formula  space group  case  theory  remark  result  lab value
Te-I  -  -  PBE+D3(BJ)  doubtful  a 4.326 Å  a = 4.45, c = 5.93 Å (298 K)
orthorhombic KAuS (potassium gold sulfide)  Cmcm  (100) surface, 12.5 Å film  DFT-PBEsol  -  electron affinity χ 2.57 eV  -